Calculated properties

## InRhF6 (space group No. 148), nickel substituting for rhodium, 1 out of 4
MS2 results
remark: doubtful
total magnetic moment per cell: 3 μB

## ScIn4GaN6 (space group No. 8), carbon substituting for nitrogen (site 5 of 6), 1 out of 18
EV93 results
total magnetic moment per cell: 1 μB
max. atomic spin moment m_s: 0.341 μB

## ordered Rb2S0.5Se0.5 (space group No. 166), strontium substituting for rubidium (10-fold site), 1 out of 16
B3PW91 results
total magnetic moment per cell: 1 μB
max. atomic spin moment m_s: 0.015 μB

## Ga6PAs2Sb3 (space group No. 8), neutral vacancy on the gallium sublattice (next to 2 As and 2 Sb), simulation box of 36 atoms
LDA results
remark: doubtful
total magnetic moment per cell: 0.000 μB
max. atomic spin moment m_s: 0.000 μB